Calculated properties

## Ba₂MgAs₂ (space group Cmc2₁)
DFT (PBE) results
magnetic moment: 0.00 μB/atom

## Lu5Ni2Bi (space group I4/mcm)
DFT (r2SCAN) results
volume: 23.0 Å³/atom

## KAgS (space group P4/nmm)
DFT (r2SCAN) results
volume: 23.6 Å³/atom

## RbBi₂F₇ (space group C2/m)
an optimally tuned hybrid (PBE-based, with a spin-orbit correction) results
computed excess of the least direct gap over the band gap, by the optimally tuned hybrid: 0.48 eV

## CsAlTi₂O₆ (space group P1̄)
r²SCAN+rVV10 results
volume: 13.9 Å³/atom

## PbF₄ (space group P4/nbm)
r²SCAN+rVV10 results
formation energy: -2.06 eV/atom
measured: PbF4 (tetragonal, I4/mmm): formation enthalpy = -941.82 kJ/mol (298 K)

## LiFeCl₄ (space group P4̄2c)
r²SCAN+rVV10 results
largest atomic moment: 3.79 μB
magnetisation: 0.00 T
lead of parallel spins over the best other order: -3 meV per magnetic atom

## NaAg(CO3)2 (space group I4/m)
DFT (r2SCAN) results
magnetic moment: 0.00 μB/atom